First-principles data

Crystal & Symmetry & Functional & Lowest optical phonon at the zone centre (negative if imaginary) [cm⁻¹] \\
\hline
ZrAg5 & P4/mmm & PET-MAD-S 1.6 (machine-learned potential) & 62.07 \\
orthorhombic CoCrAs$_2$ & Pmn2$_1$, orthorhombic & MACE-MPA-0 (machine-learned potential) & 108.0 \\
cubic VWMoRu & F$\bar{4}$3m, cubic & SevenNet-l3i5 (machine-learned potential) & 34.78 \\
tetragonal La$_2$Ir$_2$Pt$_2$P$_3$ & I$\bar{4}$m2, tetragonal & GGA-PBEsol & 73.68 \\
tetragonal VPt$_3$Zn$_2$ & P4/mmm, tetragonal & GGA-PBEsol & 56.87 \\
tetragonal RaAgSF & P4/nmm, tetragonal & GGA-PBEsol & 47.22 \\
hexagonal MgScPt & P$\bar{6}$2m, hexagonal & PET-OMat-S (machine-learned potential) & 64.95 \\
monoclinic vanadyl molybdate & Cm, monoclinic & GGA-PBEsol & 151.6 \\
tetragonal V$_3$W$_5$ & P4/mmm, tetragonal & GGA-PBEsol & 59.73 \\
VMo3Ga2C2 & P3m1 & PET-MAD-S 1.6 (machine-learned potential) & 73.56 \\
Ca6Mg5Al & Immm & GGA-PBEsol & 53.39 \\
monoclinic BaAgVTe$_3$ & P2$_1$/m, monoclinic & GGA-PBEsol & 38.03 \\